Simulation summary

Task: estimate the rev-vdW-DF2 result for Ba<sub>3</sub>ZrTi<sub>2</sub>O<sub>9</sub> (space group Pmm2, #25) (+3.38% shear strain between [010] and [100]) (remark: doubtful: the cell may not be fully relaxed).
Answer: theoretical energy band gap 2.1 eV